[PBE] OsFe₃B₄ (#6): shortest bond length from Os to its first coordination sphere = 2.181 Å, maximum first-shell Os–neighbour separation r_max = 2.283 Å
[PBEsol] OsSbS (#14): shortest bond length from Os to its first coordination sphere = 2.329 Å, maximum first-shell Os–neighbour separation r_max = 2.810 Å